- Ti3V3MoNi in R-3: MACE-MPA-0 (machine-learned potential) lowest optical phonon at the zone centre (negative if imaginary) 80.97 cm⁻¹
- NaAlGeSe4 in I-4: PET-OMAD-S (machine-learned potential) lowest optical phonon at the zone centre (negative if imaginary) 59.37 cm⁻¹
- TiAgGa in P63/mmc: GGA-PBEsol lowest optical phonon at the zone centre (negative if imaginary) 68.62 cm⁻¹
- Zr2MnIr2NiAl2 in Fmm2: MACE-MPA-0 (machine-learned potential) lowest optical phonon at the zone centre (negative if imaginary) 44.43 cm⁻¹
- Fe3Co2PtNi2 in Fmmm: EAM (force field) lowest optical phonon at the zone centre (negative if imaginary) 73.94 cm⁻¹
- CrV2CN2 in I4/mmm: PET-OMat-S (machine-learned potential) (remark: not the ground state) lowest optical phonon at the zone centre (negative if imaginary) -142.8 cm⁻¹
- CdBeTiSe4 in I-4: PET-MAD-S 1.6 (machine-learned potential) lowest optical phonon at the zone centre (negative if imaginary) 58.45 cm⁻¹
- TaW6Mo in P4/mmm: HSE lowest optical phonon at the zone centre (negative if imaginary) 133.1 cm⁻¹
- Pb3SnS2Se2 in Pmm2: GGA-PBEsol lowest optical phonon at the zone centre (negative if imaginary) -92.01 cm⁻¹
- IrCo4Rh2 in R3m: MACE-MPA-0 (machine-learned potential) lowest optical phonon at the zone centre (negative if imaginary) 54.75 cm⁻¹
- Ba3As2Bi in P-62m: PET-OMat-S+D3(BJ) (machine-learned potential) lowest optical phonon at the zone centre (negative if imaginary) 16.32 cm⁻¹
- LiAg2VS3Se in Cm: r²SCAN lowest optical phonon at the zone centre (negative if imaginary) 40.76 cm⁻¹
- TaRu4NiAl2 in R-3m: SevenNet-l3i5 (machine-learned potential) lowest optical phonon at the zone centre (negative if imaginary) 81.86 cm⁻¹
- Cu2HfP2 in P-3m1, -1.5% biaxial strain in the (0001) plane: PET-OMAD-S (machine-learned potential) lowest optical phonon at the zone centre (negative if imaginary) 113.5 cm⁻¹
- A15 V3Pb: PET-OMat-S (machine-learned potential) lowest optical phonon at the zone centre (negative if imaginary) 65.85 cm⁻¹
- ordered Zn0.4Mg0.6S0.8Se0.2 in R3m: SevenNet-0 (machine-learned potential) lowest optical phonon at the zone centre (negative if imaginary) 46.04 cm⁻¹